Relaxed structures from a DFT study of these cases:
- the reaction Co(NMe3)* + NMe3(g) → Co(NMe3)2* at the added Co atom (originally bonded to 4 Cl) on CoCl2(10-14) with one added CoCl2 unit
- the reaction Co(NMe3)2* + 2 Cl* → CoCl2(NMe3)2(g) at the added Co atom (originally bonded to 4 Cl) on CoCl2(10-14) with one added CoCl2 unit
- the reaction Co* + 2 Cl* → CoCl2(g) at the added Co atom (originally bonded to 4 Cl) on CoCl2(10-14) with one added CoCl2 unit
- the reaction Co* + 2 Cl* + 2 NMe3(g) → CoCl2(NMe3)2(g) at the added Co atom (originally bonded to 4 Cl) on CoCl2(10-14) with one added CoCl2 unit
- the etch reaction CoCl2(s) + 2 NMe3(g) → CoCl2(NMe3)2(g) of bulk CoCl2 (R-3m)
- the added Co atom (originally bonded to 4 Cl) carrying 1 NMe3 on CoCl2(10-14) with one added CoCl2 unit
- the added Co atom (originally bonded to 4 Cl) carrying 2 NMe3 on CoCl2(10-14) with one added CoCl2 unit

They can include metastable forms and reference structures, such as a clean host or a free molecule. Learned potentials proposed many of the starting structures, and made any amorphous part.

A slab (C6Cl50Co25H18N2, net moment 75 μB), relaxed in r2SCAN+rVV10 with the first 18 atoms held:
101
Lattice="12.6963 0 0 4.9352 11.6979 0 0 0 30" pbc="T T F"
Cl 12.586 0.162 6.004
Cl 2.826 2.115 6
Cl 5.766 4.064 6.002
Cl 8.706 6.013 6.003
Cl 11.646 7.96 6.004
Cl 14.584 9.909 6.005
Cl 7.898 0.851 6.411
Cl 10.836 2.801 6.411
Cl 13.774 4.753 6.413
Cl 4.016 6.702 6.414
Cl 6.955 8.65 6.414
Cl 9.894 10.598 6.411
Co 10.335 0.365 6.519
Co 13.272 2.317 6.518
Co 3.514 4.268 6.518
Co 6.454 6.216 6.52
Co 9.395 8.165 6.52
Co 12.332 10.114 6.519
Co 7.786 1.028 8.834
Co 10.717 2.972 8.835
Co 13.662 4.91 8.82
Co 3.921 6.846 8.821
Co 6.859 8.795 8.821
Co 9.791 10.765 8.819
Cl 10.187 0.591 8.857
Cl 5.41 1.427 8.889
Cl 13.121 2.532 8.853
Cl 8.337 3.378 8.917
Cl 3.377 4.469 8.855
Cl 11.272 5.317 8.891
Cl 6.324 6.412 8.859
Cl 14.233 7.256 8.862
Cl 9.26 8.372 8.856
Cl 4.475 9.2 8.863
Cl 12.193 10.339 8.853
Cl 7.407 11.151 8.861
Cl 7.72 1.108 11.289
Co 5.326 1.514 11.336
Cl 2.905 1.912 11.271
Cl 10.669 3.065 11.29
Cl 13.61 5.003 11.258
Co 11.225 5.428 11.337
Cl 3.86 6.945 11.26
Co 14.184 7.346 11.301
Cl 11.8 7.813 11.27
Cl 6.791 8.89 11.26
Co 4.417 9.287 11.3
Cl 14.715 9.738 11.277
Cl 9.725 10.85 11.257
Co 7.343 11.232 11.3
Cl 4.933 11.673 11.277
Co 8.272 3.477 11.37
Cl 5.881 3.871 11.452
Cl 8.838 5.833 11.451
Co 12.588 0.165 13.606
Co 2.78 2.161 13.595
Co 11.619 8.027 13.594
Co 14.581 9.911 13.606
Cl 5.149 1.575 13.746
Cl 11.236 5.616 13.748
Cl 14.095 7.521 13.72
Cl 4.318 9.437 13.729
Cl 7.217 11.381 13.72
Cl 8.217 3.562 13.796
Co 5.736 4.032 13.885
Co 8.744 6.033 13.883
Cl 3.382 4.325 14.01
Cl 9.39 8.315 14.003
Cl 10.33 0.374 14.123
Cl 6.414 6.276 14.085
Cl 13.229 2.306 14.222
Cl 12.359 10.152 14.222
H 8.067 1.584 15.705
H 10.097 2.942 15.68
Cl 5.769 3.634 16.323
Cl 9.096 5.862 16.324
C 10.225 2.746 16.742
C 8.217 1.402 16.767
H 8.835 0.507 16.89
H 10.819 1.834 16.866
Co 7.745 4.283 17.135
H 7.248 1.255 17.24
H 10.739 3.591 17.198
N 8.898 2.568 17.381
H 5.462 6.1 17.561
H 6.932 7.085 17.564
C 6.263 6.492 18.184
C 9.099 2.296 18.813
N 7.018 5.363 18.781
H 9.705 1.392 18.949
H 5.309 4.16 18.989
H 8.782 6.482 18.995
H 5.843 7.116 18.982
H 8.134 2.143 19.298
H 9.617 3.135 19.278
C 6.104 4.564 19.614
C 8.103 5.903 19.617
H 6.652 3.745 20.078
H 8.649 5.083 20.083
H 5.666 5.187 20.404
H 7.692 6.545 20.406

A slab (C6Cl50Co25H18N2, net moment 75 μB), relaxed in r2SCAN+rVV10 with the first 18 atoms held:
101
Lattice="12.6963 0 0 4.9352 11.6979 0 0 0 30" pbc="T T F"
Cl 12.586 0.162 6.004
Cl 2.826 2.115 6
Cl 5.766 4.064 6.002
Cl 8.706 6.013 6.003
Cl 11.646 7.96 6.004
Cl 14.584 9.909 6.005
Cl 7.898 0.851 6.411
Cl 10.836 2.801 6.411
Cl 13.774 4.753 6.413
Cl 4.016 6.702 6.414
Cl 6.955 8.65 6.414
Cl 9.894 10.598 6.411
Co 10.335 0.365 6.519
Co 13.272 2.317 6.518
Co 3.514 4.268 6.518
Co 6.454 6.216 6.52
Co 9.395 8.165 6.52
Co 12.332 10.114 6.519
Co 7.792 1.01 8.821
Co 10.731 2.96 8.818
Co 13.669 4.92 8.828
Co 3.906 6.862 8.842
Co 6.841 8.808 8.824
Co 9.793 10.755 8.817
Cl 10.195 0.576 8.855
Cl 5.408 1.414 8.868
Cl 13.137 2.535 8.852
Cl 8.347 3.364 8.873
Cl 3.376 4.483 8.858
Cl 11.287 5.311 8.877
Cl 6.308 6.427 8.858
Cl 14.227 7.269 8.912
Cl 9.249 8.373 8.853
Cl 4.453 9.207 8.9
Cl 12.197 10.324 8.855
Cl 7.409 11.156 8.862
Cl 0.037 0.001 11.25
Cl 7.726 1.106 11.258
Co 5.348 1.506 11.308
Cl 2.945 1.944 11.293
Cl 10.669 3.047 11.259
Co 8.285 3.451 11.317
Cl 5.883 3.891 11.325
Cl 13.607 4.998 11.281
Co 11.222 5.388 11.323
Cl 8.814 5.834 11.31
Cl 3.846 6.957 11.307
Cl 11.735 7.762 11.296
Cl 6.788 8.899 11.268
Co 4.398 9.314 11.349
Cl 9.733 10.848 11.255
Co 7.361 11.247 11.302
Co 14.153 7.356 11.372
Cl 14.699 9.713 11.441
Co 12.541 0.209 13.562
Co 2.835 2.12 13.635
Co 8.695 6.01 13.649
Co 11.621 8.023 13.616
Cl 5.251 1.629 13.715
Cl 8.206 3.579 13.732
Co 5.772 4.042 13.675
Cl 11.113 5.518 13.74
Cl 7.268 11.405 13.71
Cl 13.992 7.471 13.8
Cl 4.374 9.522 13.765
Cl 10.286 0.518 13.904
Co 14.58 9.916 13.88
Cl 12.219 10.195 14.026
Cl 13.28 2.309 14.23
Cl 3.517 4.259 14.208
Cl 6.453 6.197 14.22
Cl 9.387 8.149 14.241
H 10.62 2.197 15.844
Cl 14.776 9.846 16.305
H 11.913 0.296 16.616
Cl 7.323 1.449 16.555
C 10.484 2.492 16.881
H 9.542 3.028 16.972
Co 8.866 0.021 17.173
H 11.321 3.131 17.189
H 12.2 9.243 17.207
H 11.101 10.629 17.3
C 11.737 0.587 17.65
N 10.441 1.284 17.741
C 11.697 9.93 17.884
H 12.546 1.249 17.983
H 16.654 11.385 18.265
H 11.048 9.368 18.567
N 12.711 10.684 18.658
H 14.022 9.045 18.753
H 6.504 0.618 19.004
C 10.209 1.712 19.129
H 9.241 2.21 19.192
C 13.533 9.74 19.431
H 10.993 2.408 19.453
C 12.017 11.598 19.582
H 10.218 0.843 19.789
H 14.291 10.289 19.991
H 12.908 9.182 20.14
H 7.814 0.432 20.189
H 11.354 11.03 20.247
